crystal & theory & result \\
\hline
I4/mmm In(110) on C2/m HgCdO2(100) & r²SCAN+rVV10 & minimum interfacial distance 2.20 Å; interfacial dipole shift -0.404 eV \\
Au(111) on top of NaInS2(10-14) & r²SCAN+rVV10 & minimum interfacial distance 2.66 Å; interfacial dipole shift 1.09 eV \\
hexagonal La(0001) on top of CaO(100) & r²SCAN+rVV10 & minimum interfacial distance 2.59 Å; interfacial dipole shift 2.43 eV \\
Fd-3m LiZn(111) on Fm-3m CdF2(111) & r²SCAN+rVV10 & minimum interfacial distance 1.78 Å; interfacial dipole shift -1.70 eV \\
SiO2(001) [P41212] on top of NiSi3P4(100), fit 2 & r²SCAN+rVV10 & minimum interfacial distance 1.64 Å; interfacial dipole shift -0.570 eV \\
I4/mmm In(101) on P63mc CdSe(0001)A & r²SCAN+rVV10 & minimum interfacial distance 2.88 Å; interfacial dipole shift -0.546 eV \\
Ag2F(01-11) on top of Na2Te(110) & r²SCAN+rVV10 & minimum interfacial distance 2.15 Å; interfacial dipole shift 1.01 eV \\
Pnma NiGe(001) on R-3c Ga2O3(01-12) & r²SCAN+rVV10 & minimum interfacial distance 1.84 Å; interfacial dipole shift -0.109 eV \\
NbRu(111) on top of AlGaN2(100) [wurtzite (11-20)] & r²SCAN+rVV10 & minimum interfacial distance 2.04 Å; interfacial dipole shift 0.115 eV \\
WN(10-10) on top of Cu2HgSiTe4(001) & r²SCAN+rVV10 & minimum interfacial distance 1.96 Å; interfacial dipole shift 0.347 eV \\
P63/mmc Ti(10-10) on I41/amd HfSiO4(110) & r²SCAN+rVV10 & minimum interfacial distance 2.14 Å; interfacial dipole shift -0.157 eV \\
AuSn(0001) on top of SiGe(110) & r²SCAN+rVV10 & minimum interfacial distance 2.36 Å; interfacial dipole shift -0.758 eV \\
hexagonal GaN(10-10) on top of CaPtO3(001) & r²SCAN+rVV10 & minimum interfacial distance 1.87 Å \\
W2C(010) on top of Li3Sb(111) & r²SCAN+rVV10 & minimum interfacial distance 2.01 Å \\
Zr3Te(100) on top of cubic ZnS(110) & r²SCAN+rVV10 & minimum interfacial distance 2.44 Å; interfacial dipole shift -1.69 eV \\
P63/mmc PtSn(10-10) on Cmcm Sr2Ta2O7(010) & r²SCAN+rVV10 & minimum interfacial distance 2.23 Å; interfacial dipole shift 0.781 eV \\